Computed values

[LAK] cubic intermetallic LiNbPtZn in F-43m: volume = 15.1 Å³/atom
[r²SCAN+SOC] orthorhombic Sn2GeC5 in Imm2: volume = 13.8 Å³/atom
[PET-OMat-S (machine-learned potential)] trigonal intermetallic IrAg2CuAl4 in P3m1, +1.5% biaxial strain in the (0001) plane, other dimensions held: energy relative to the unstrained cell = 6.076 meV/atom, mean in-plane stress, positive in tension = 3.893 GPa
[QSGW] tetragonal mercury aluminum oxide (HgAl2O4) in P-42m: calculated band gap = 4.74 eV
[MS-B86bl] orthorhombic Ag2InSbSe4 in Cmme (remark: doubtful: it includes the strain energy of another functional's geometry): energy relative to the I-4m2 order = -0.319 meV/atom
[HSE06] Hf2Zn3Si in Fmmm: density of states within about 0.4 eV of the Fermi level = 0.252 states/eV per atom
[PBEsol+DMFT] MnTaSe3 in P21/m, at 2 GPa: largest lasting moment of a d shell in the paramagnet = 3.695 μB, largest instantaneous moment of a d shell = 3.845 μB
[PBEsol] monoclinic potassium palladium cadmium chloride (K2PdCd2Cl8) in C2/m (remark: without LO-TO splitting): top optical phonon = 348 cm-1